Computed values

Crystal & Symmetry & Case & Method & Remark & Substitution energy E_sub [eV] \\
\hline
lithium niobate-type magnesium titanium trioxide & - & vanadium substituting for Ti, 1/8 substitution & DFT-PBEsol & - & 2.56 \\
BaCa2Mg & P4/mmm & Zn substituting for Mg (Zn_Mg), 1/8 substitution & DFT-r2SCAN & - & -0.18 \\
Ca2Zn2Bi3 & P-1 & Pb substituting for Bi (Pb_Bi) (next to 1 Bi, 6 Ca and 1 Zn), 1/12 substitution & DFT (LDA) & doubtful: it includes the strain energy of another functional's geometry & 0.34 \\
Ba3Ca3As2P4 & P-62m & Ga substituting for As (Ga_As), 1/6 substitution & DFT-HSE06 & - & 1.88 \\
HgSbP & P3m1 & Bi substituting for Sb, 1 in 9 & DFT-HSE06 & doubtful: it includes the strain energy of another functional's geometry & 0.08 \\
Pt2SSe2Te & Cm & P substituting for S (P_S) (site 1 of 2), 1/6 substitution & DFT-r2SCAN & doubtful: it includes the strain energy of another functional's geometry & 0.46 \\
Au8Cu4Bi & C2/m & Cd substituting for Au (Cd_Au) (14-fold site), 1/16 substitution & DFT (LDA) & doubtful: it includes the strain energy of another functional's geometry & -0.37 \\
Ge3Si5 & I-42m & Al substituting for Ge (Al_Ge) (site 1 of 2), 1/24 substitution & DFT-PBEsol & doubtful & 0.73 \\